Computed values

According to r2SCAN molecular dynamics, the recoil ejection of W from the surface of bare W(211) slab (10.59 eV of kinetic energy imparted along the outward normal to the outermost W, bound to the surface by 8 W–W bonds, 0.98 nm² supercell at 0 K, one MD run) has a magnetic moment from the spin density inside the W's atomic spheres at a simulation time of 195.63 fs of 4.49 μ_B and a magnetic moment from the spin density inside the W's atomic spheres at a simulation time of 249.63 fs of 4.55 μ_B.